Simulation summary

MgCdZn2O4 [Pmm2], neutral Mg vacancy, 32-atom cell, from the pure elements by SevenNet-l3i5 (machine-learned potential) -> formation energy 7.62 eV
YRh2Pt [C2/m], neutral Y vacancy (20-fold site), 36-atom cell, from the pure elements by r2SCAN meta-GGA -> formation energy 5.73 eV
tetragonal Mg2MnAu9 [P4/mmm], neutral N interstitial (N_i), supercell size: 24 atoms, reference: pure elements by PET-OMat-S (machine-learned potential) -> formation energy 2.44 eV
InAl5 [P4/mmm], neutral Al vacancy (site 3 of 3), 54-atom cell, In-rich by r²SCAN+D3(BJ)-ATM -> formation energy 0.39 eV
tetragonal La2AgBi [P4/mmm], neutral Ag on the Bi site (AgBi), supercell size: 32 atoms, reference: pure elements by PET-MAD-S 1.6 (machine-learned potential) -> formation energy 1.79 eV
rhombohedral Mn2Cr3FeO8 [R-3m], neutral Fe on the Mn site (FeMn), supercell size: 28 atoms, reference: pure elements by vdW-DF-cx (remark: doubtful: it includes the strain energy of another functional's geometry) -> formation energy 0.78 eV
rhombohedral TiNb2Ru4Al [R-3m], neutral Ti on the Nb site (TiNb), supercell size: 32 atoms, reference: pure elements by PET-MAD-S 1.6 (machine-learned potential) -> formation energy -1.18 eV
tetragonal La5Ag2Zn [I4/mcm], neutral La on the Ag site (LaAg), supercell size: 32 atoms, reference: pure elements by r2SCAN meta-GGA -> formation energy 0.69 eV
cubic LiTl2FeF6 [Fm-3m], neutral F-site vacancy (VF), supercell size: 40 atoms, reference: pure elements by r2SCAN meta-GGA (remark: doubtful: the run may have ended in a false, metastable or unconverged electronic or spin state) -> formation energy 4.31 eV
hexagonal Mg3Ir2RhSn3 [P-62m], neutral Rh on the Ir site (RhIr), supercell size: 27 atoms, reference: pure elements by optPBE-vdW -> formation energy -0.24 eV
orthorhombic Ti2Ru3Ir3Al4 [Imm2], neutral Al on the Ru site (AlRu) (site 2 of 3), supercell size: 24 atoms, reference: pure elements by DFT (PBEsol) -> formation energy 1.48 eV
Ga6PSb5 [P3m1], neutral Sb vacancy (site 2 of 5), 36-atom cell, from the pure elements by MACE-MPA-0+D3(BJ) (machine-learned potential) (remark: doubtful) -> formation energy 2.02 eV